Calculated properties

Q: What does RPBE//rev-vdW-DF2 give for the SiH₄* → SiH₃* + H* step on Si-terminated t-MoSi₂(112) at a (CH₃)₃CN precoverage of 2.4 nm⁻² (1.65 nm² of surface per periodic cell)?
A: The E_a,rev (from separately adsorbed products) is 1.84 eV and the E_TS relative to the gas-phase reactant is 1.62 eV.

Q: What does HSE06 ΔSCF on r2SCAN+rVV10 geometries give for a C atom (bonded to H, 2 C and Ru; one of 4 alike) of intact adsorbed Ru(EtCp)2 on bare, unpassivated (001) surface of the monoclinic polymorph of HfO₂ (adsorbed at a surface density of 0.95 × 10¹⁴ per cm²) (remark: not checked against measurements; the surface is metastable, as it has a lower form; partly dissociated, with a bond stretched by over 18%; a bond of the surface opens)?
A: The core-level C 1s binding-energy shift (relative to C bonded to H, 2 C and Ru in gaseous Ru(EtCp)2, a mean over 4 such atoms) is 0.53 eV.

Task: estimate the r2SCAN result for the point defect Rh_Pt in platinum dialuminide (Fm-3m).
Answer: Bader charge on Rh -3.97 e, magnetic moment on the Rh atom 0 μB, relaxation volume ΔV_rel -1.8 Å^3 and d_min(Rh-Al) 2.52 Å

Q: What does r2SCAN give for an O atom (bonded to 3 In and 1 Ga; 2.19 Å from the defect) at interstitial H (charge -1; as a hydroxyl; nearest metals Ga at 2.4 Å, In at 2.6 Å, In at 2.7 Å, In at 2.8 Å and In at 2.9 Å) in a-InGaO (In:Ga = 3:1) (remark: not checked against measurements; a learned potential made the glass; metals trap two of the electrons, and in HSE06 such forms are almost never as stable as charge +1; includes a lasting rearrangement of the glass; without the cell's charged background, about 0.2 eV higher per unit of positive charge; with the core hole its sign may differ)?
A: The ΔE_B(O 1s, initial state) with respect to the pristine-film O average is -0.50 eV and the O 1s binding energy shift without final-state effects, relative to the same atom in the absence of the defect is -0.05 eV.

Q: What does r2SCAN+rVV10//rev-vdW-DF2 give for CH₃CH₂I(a) → CH₂CH₂I(a) + H(a) on the Mo(110) surface with a preadsorbed bromine density of 5.3 atoms/nm² (1.12 nm² of surface per periodic cell) (remark: the same calculation in rev-vdW-DF2 missed its lab check on clean surfaces' barriers; the layer rearranges into a higher form than its reference, and a lower one may exist; the saddle is mainly another motion than the bond's breaking; further bonds break past the saddle)?
A: The E_TS − E_IS, with the adsorbed reactant as initial state is 0.46 eV.

Task: estimate the DD-RSH-CAM result for H on As's site in Al4Sb3As (P-43m) (an ordered alloy).
Answer: minimum H–Al interatomic distance in charge state +2 1.62 Å, displacement of H from the lattice site in charge state +2 0.87 Å, minimum H–Al interatomic distance in charge state 0 1.85 Å, displacement of H from the lattice site in charge state 0 1.40 Å, minimum H–Al interatomic distance in charge state -1 1.65 Å and displacement of H from the lattice site in charge state -1 1.28 Å

Task: estimate the r2SCAN result for vacancy-mediated zirconium diffusion in rhodium aluminide (Pm-3m) (substitutional on the Rh site, paired with V_Rh) (remark: not checked against measurements; may not be converged with the cell's size).
Answer: vacancy–solute binding energy, positive for attraction 0.33 eV

Q: What does r2SCAN give for the Ca_Zr–Hᵢ pair in monoclinic zirconia (q = -1) (remark: such values missed their lab check)?
A: The O 1s binding energy shift from the defect-free crystal in the initial-state approximation, for one atom 3.2 Å from the defect centre (lower value of 2 site types at this distance) is -0.41 eV, the initial-state O 1s core-level binding energy shift relative to the pristine crystal, averaged over 2 atoms at 3.2 Å from the defect center (higher value of 2 inequivalent site types at that distance) is -0.11 eV and the O 1s initial-state CLS (binding-energy scale, perfect-crystal reference) of one atom at a distance of 3.6 Å from the defect centre is -0.10 eV.

Task: estimate the r2SCAN result for the 11 non-hydroxyl O atoms (those within 4 Å of the defect) at interstitial H (charge -1; as a hydroxyl; nearest metals Ga at 2.3 Å, Zn at 2.4 Å, Zn at 2.6 Å, Zn at 2.7 Å and Zn at 2.9 Å) in a-GaZnO (Ga:Zn = 1:1) (remark: not checked against measurements; a learned potential made the glass; metals trap two of the electrons; without the cell's charged background, about 0.2 eV higher per unit of positive charge).
Answer: mean initial-state O 1s core-level shift (CLS) in binding energy vs. the same atoms without the defect -0.02 eV

Q: What does r2SCAN on r2SCAN+rVV10 geometries give for the reaction Si-O + HCl → Si-Cl + H-O of one molecule with one Si-O bond in HfSiO₄ in the amorphous state (at a representative 1.65 Å Si–O bond, with the attacked Si coordinated by 4 O, and the leaving O by 1 Si and 2 Hf at 125° and 137° to that bond) (remark: barely checked against measurements; a learned potential made the glass; probably about 0.2 eV too low, to judge by coupled cluster on molecules; the search is unsure in glasses with a metal; the highest of 2 saddles; leaves out any barrier to the bond's final parting)?
A: The energy of the activated complex relative to the free gas and the bare glass is 3.05 eV and the E_a (from the molecule's lowest state next to the bond) is 1.71 eV.

Task: estimate the PBEsol on r2SCAN geometries result for interstitial titanium diffusion in molybdenum monocarbide (P-6m2) (remark: not checked against measurements).
Answer: migration energy in the (001) plane 2.22 eV, migration energy for three-dimensional diffusion 2.99 eV, transition-state solution energy of Ti, highest saddle, vs. elemental bulk Ti 9.16 eV, relative energy of the true interstitial configuration, referenced to the most stable configuration with the atom on a host site 0.00 eV and direct interstitial hopping barrier (no intermediate substitutional configuration) 2.22 eV

Q: What does r2SCAN+rVV10 on rev-vdW-DF2 geometries give for an ordered monolayer of the amine C4H11N (R-NH2 → RNH2*, R = butyl) on clean Cu(110) single-crystal surface (2-molecule cell, 4.46 molecules/nm²) (remark: not checked against measurements; a thicker slab binds a little more weakly)?
A: The energy change per molecule on reaction of the gas with the uncoated surface (negative if energy is released) is -1.20 eV.

Task: estimate the TASK result for interstitially incorporated C close to where the SiO₂ film meets the 4H-SiC(1-100) substrate (depth 6.2 Å in 4H-SiC (interface 2), coordination 1C+2Si for q = +2, 4Si for q = -2) (remark: one site in one model; the same calculation in HSE06 missed its lab check).
Answer: effective Hubbard correlation energy U of the defect at charge +1 0.61 eV

Task: estimate the r2SCAN result for a Zn atom (bonded to 4 O; 2.66 Å from the defect) at an O vacancy holding one H (charge -1; as H on metal; the missing O was bonded to 3 In and 1 Zn; nearest metals In at 1.8 Å, In at 2.3 Å, Zn at 2.7 Å, In at 3.7 Å and In at 3.8 Å) in amorphous In-Zn oxide (In:Zn = 2:1) (remark: such values missed their lab check; a learned potential made the glass; it may ionize in a larger cell; metals trap two of the electrons, and in HSE06 such forms are almost never as stable as charge +1).
Answer: ⁶⁷Zn NQCC (C_Q) 38.2 MHz and asymmetry parameter of the nuclear quadrupole interaction 0.89

Q: What does HSE06 ΔSCF on r2SCAN+rVV10 geometries give for a surface O atom (bonded to H and Zn, and to Al of the adsorbate; donating an H bond to O; level with the adsorbate-free surface's top heavy atom) beside the adsorbed product of the step O-H* + AlMe2(OiPr) → O-AlMe(OiPr)* + CH4 on hydroxylated ZnO(10-10) surface of wurtzite with 3.0 terminal OH, 3.0 bridging OH and 3.0 H₂O molecules per nm² (adsorbed at a surface density of 0.75 × 10¹⁴ per cm²) (remark: its lab check passed, but had no case like this; the product may have lower forms)?
A: The binding energy E_b of the oxygen 1s level with respect to the vacuum level of the surface without adsorbates (calibrated to one measured line) is 536.27 eV and the O 1s core-level shift with respect to the substrate line is 1.32 eV.

Task: estimate the ωB97M-V/SMD//B3LYP-D4 with no outer waters result for [Ca(C₂H₄NO₂)(OH)(H₂O)₅] (solvent: water) (capped trigonal prismatic, singlet, ligand bound by 1 carboxyl O; ligand, in any protonation state: glycinate).
Answer: Wiberg bond index between Ca and the carboxyl O of the ligand 0.06, Ca-OH bond order (Wiberg) 0.08, smallest Ca–O(water) Wiberg bond index (WBI) 0.04 and highest Wiberg bond index (WBI) between Ca and a coordinated water molecule 0.06

Q: What does LDA on r2SCAN+rVV10 geometries give for a freestanding (101)-oriented tetragonal ZrO₂ (P42/nmc) thin film with a thickness of 6 cation layers (Miller indices based on a 3.6 × 3.6 × 5.2 Å unit cell, unpassivated, 1 Zn_Zr + 1 V_O per 45 Å² cell, Zn in the first subsurface cation layer) (remark: not checked against measurements)?
A: The E_sol (wurtzite ZnO consumed, monoclinic ZrO₂ released) is 0.812 eV per Zn and the change in the vacuum level difference across the slab relative to the undoped slab (surface closer to the dopants minus surface farther away) is -0.80 eV.

Q: What does PBEsol ΔSCF on HSE06 geometries give for an O atom (bonded to 2 Si at 1.60 Å with an angle of 153°; 2.3 Å from the defect's centre; 1.9 Å into the amorphous SiO2 from the SiO2/HfO2 interface nearest the channel's lower face) at interstitial H (charge -1; 0.6 Å into the amorphous SiO2 from the SiO2/HfO2 interface nearest the channel's lower face) in a stack of HfO₂-on-SiO₂ dielectric stack on the (110) surface of silicon (remark: atoms' shifts narrowly missed their lab check; one small model of the interface)?
A: The shift in the oxygen 1s binding energy from its average in the interior of the amorphous SiO₂ on the channel's upper face in the structure without the defect is -0.49 eV, the initial-state part of the O 1s shift relative to the mean line inside the amorphous SiO₂ on the channel's upper face without the defect is -0.65 eV and the final-state (core-hole screening) term of the O 1s binding-energy shift relative to the average line in the amorphous SiO₂ on the channel's top face without the defect is 0.16 eV.

Task: estimate the r2SCAN result for an O atom (bonded to 3 In and 1 Zn; 3.70 Å from the defect) at an O vacancy (charge +2; the missing O was bonded to 2 In, 1 Ga and 1 Zn; nearest metals In at 2.0 Å, Ga at 2.1 Å, In at 2.6 Å, Zn at 2.8 Å and Zn at 3.2 Å) in amorphous In-Ga-Zn oxide (In:Ga:Zn = 3:1:2) (remark: such values missed their lab check; a learned potential made the glass; includes a lasting rearrangement of the glass).
Answer: ¹⁷O C_Q 1.76 MHz and asymmetry parameter of the nuclear quadrupole interaction 0.30

Q: What does rev-vdW-DF2 give for an ordered monolayer of the alkyne C6H10 (R-C≡CH → RCC* + ½ H2, R = butyl) on clean Al(111) single-crystal surface (1-molecule cell, 4.84 molecules/nm²) (remark: this kind of calculation missed its lab check; such tilts were far too large)?
A: The cant angle of the chains from the surface normal is 23 °.

Task: estimate the HISS result for C on O's site next to interstitial Li in alpha-quartz SiO2 (P3221) (net spin 1 μB at charge +2 and 2 μB at charge +1, in a metastable form at charge +2) (remark: one charge is never the lowest (negative U); it has rearranged away from the named sites; the pair isn't bound at some charges; such values missed their lab check).
Answer: E_em for electron capture at q = +2 (vertical, if radiative) 6.46 eV and vertical absorption energy for exciting a valence band electron to the defect at charge +2 2.51 eV

Task: estimate the HSE06 result for a-InGaZnO₄:O_i (at a site where it rests at charge 0 as a peroxide ion, with O bonded to Ga at 1.87 Å, Zn at 2.24 Å, and O bonded to Zn at 2.02 Å, Zn at 2.17 Å, In at 2.31 Å) (remark: a learned potential made the glass; not checked against measurements, and a related check on crystals missed; one site in one model; includes a lasting rearrangement of the glass).
Answer: ε(0/2-) − E_v 1.65 eV

Q: What does PBEsol (partly with r2SCAN force constants) + T-matrix and Boltzmann transport give for the point defect K_Si in diamond cubic silicon (uncharged, unpaired electrons: 1, K shifted off its ideal site, 1E20 defects per cm³) (remark: the same calculation in r2SCAN missed its lab check; leaves out scattering by the defect's spin or reorientation; from a small supercell, whose images affect the defect strongly; rough, as an atom is too loosely held to be harmonic; rough, as it relaxed to another structure than r2SCAN's; that move may be an artifact of one k-point; sensitive to a small gap between the defect's levels)?
A: The 200 K lattice thermal conductivity is 51.0 W/m-K, the 400 K lattice thermal conductivity is 31.6 W/m-K and the 600 K lattice thermal conductivity is 23.9 W/m-K.

Q: What does r2SCAN ΔSCF on r2SCAN+rVV10 geometries give for an O atom (in C2CoNO3; bonded to N) of reacted Co(CO)3(NO) (split into C2CoNO3 (on Ir) and CO (on Ir)) on uncovered (111) face of iridium (adsorbed at a surface density of 0.98 × 10¹⁴ per cm²) (remark: not checked against measurements; other products may be lower)?
A: The ΔBE(O 1s) vs. O bonded to N in Co(CO)₃(NO)(g) (adsorbate-free surface work function Φ added) is -3.39 eV, the O 1s BE shift, initial-state part (adsorbate-free surface WF added, reference: O bonded to N in gas-phase Co(CO)₃(NO)) is -0.47 eV and the O 1s BE shift due to final-state effects, referenced to O bound to N in Co(CO)₃(NO) vapor (WF of the adsorbate-free surface added to the BE) is -2.92 eV.

Task: estimate the TASK result for near-interfacial V_O in an amorphous Al₂O₃/SiO₂ bilayer, both layers amorphous (3.2 Å from interface 2 in a-Al₂O₃, coordinated by 3 Al) (remark: one site in one model; not converged with the cell's size; the same calculation in HSE06 missed its lab check).
Answer: effective Hubbard correlation energy U of the defect at charge 0 2.52 eV

Task: estimate the rev-vdW-DF2 result for HCN/Pt(111).
Answer: nearest surface Pt distance from adsorbate C 2.03 Å, nearest surface Pt distance from adsorbate N 2.02 Å, C-H bond length of the adsorbed species 1.10 Å and C-N bond length of the adsorbed species 1.25 Å

Q: What does ωB97M-V//PBE0-D3(BJ) give for the gas-phase reaction CH2CNCCH → CH2CN + CHC (remark: not checked against measurements; unsure, as CCSD(T) disagrees)?
A: The enthalpy of reaction at 298 K is 369.6 kJ mol⁻¹.

Q: What does G0W0@ωB97X-D3(BJ)//ωB97X-D3(BJ) give for gaseous ZrF4(NH3) (name: amminetetrafluorozirconium) (remark: not checked against measurements)?
A: The electron binding energy of occupied level 7, numbered downward from the highest with degenerate levels taken together is 29.7 eV, the electron binding energy of occupied level 8, numbered downward from the highest with degenerate levels taken together is 34.7 eV, the electron binding energy of occupied level 9, numbered downward from the highest with degenerate levels taken together is 35.8 eV and the electron binding energy of occupied level 10, numbered downward from the highest with degenerate levels taken together is 39.9 eV.

Q: What does LAK on r2SCAN geometries give for an O atom (bonded to 2 In and 2 Zn; 3.15 Å from the defect) at an O vacancy (charge +2; the missing O was bonded to 1 In and 3 Zn; nearest metals Zn at 2.3 Å, Zn at 2.3 Å, Zn at 2.5 Å, In at 2.5 Å and Zn at 3.1 Å) in a-InZnO (In:Zn = 1:3) (remark: such values missed their lab check; a learned potential made the glass; includes a lasting rearrangement of the glass)?
A: The ¹⁷O C_Q is 1.52 MHz.

Task: estimate the r2SCAN+rVV10//rev-vdW-DF2 result for an adlayer of atomic P on Al/Cu-terminated η2-CuAl(001) (axes b < c < a) (1.23 nm² of surface per periodic cell) (remark: not checked against measurements; the surface itself rearranges).
Answer: mean reaction energy per adsorbate for forming the adlayer from PH₃(g) and H₂(g), at 6.5 nm⁻² -0.89 eV

Q: What does r2SCAN+rVV10//rev-vdW-DF2 give for the CH₃N(CH₂)CH₂CH₂N(CH₃)CH₃ adsorbate on the Co/Si-terminated CoSi₂(110) facet (remark: the same calculation in rev-vdW-DF2 missed its lab check)?
A: The formation energy E_f with respect to gaseous CH₄, NH₃ and H₂ is 4.99 eV.

Q: What does r2SCAN+rVV10 give for a (110) slab in vacuum with 10 cation layers cleaved from bulk rock-salt GaN (space group Fm-3m) ((2×2) surface cell of 50 Å², 5 H₂O adsorbed per side) (remark: not checked against measurements; the bare film is only metastable; sensitive to the arrangement of H)?
A: The IE shift vs. bare film (from bulk E_v, avg. of both faces) is -1.78 eV.